First-principles data

We ran RPBE//rev-vdW-DF2 on the reaction Si2H6* → 2 SiH3* on Ir(111) precovered with 2.5 Me-amd per nm² (1.61 nm² cell, Me-amd: N,N'-dimethylacetamidinate) (remark: it may split as it lands; the path may rise further; only an estimate, as no saddle converged; the reactant is unbound in this method, so this means little) and found that its activation barrier from the adsorbed reactant is 1.27 eV.
We ran rev-vdW-DF2 on the reaction Ru(tmm)(CO)3* → Ru(CO)3* + tmm* on Ru(0001) precovered with 7.5 CO per nm² (1.59 nm² cell, tmm: trimethylenemethane) (remark: this method missed its lab check on clean surfaces' barriers; a lower path may have been missed; only an estimate, as no saddle converged) and found that its activation barrier from the adsorbed reactant is 1.19 eV and its energy of the transition state relative to the gas-phase reactant is -1.53 eV.
We ran r²SCAN+rVV10//rev-vdW-DF2 on the decomposition of surface-bound MoF₆ to surface-bound MoF₅ and F on Mo(110) with 10.7 coadsorbed O atoms per nm² (1.12 nm² cell) (remark: the same calculation in rev-vdW-DF2 missed its lab check on clean surfaces' barriers; the layer rearranges into a higher form than its reference, and a lower one may exist; an adsorbed state may be short-lived; the layer has a lower arrangement that the search missed) and found that its activation barrier from the adsorbed reactant is 0.26 eV.
When the reaction Rh(acac)(cod)* → Rh(cyclo[CCH2CH2CHCHCH2CH2CH])(acac)* + H* on Rh(211) precovered with 7.9 NH per nm² (1.78 nm² cell, acac: acetylacetonate, cod: 1,5-cyclooctadiene) is calculated with r²SCAN+rVV10//rev-vdW-DF2 (remark: the same calculation in rev-vdW-DF2 missed its lab check on clean surfaces' barriers; the surface itself rearranges; the layer rearranges into a higher form than its reference, and a lower one may exist; the slab's lower magnetic state isn't used), the activation barrier from the adsorbed reactant is 1.09 eV.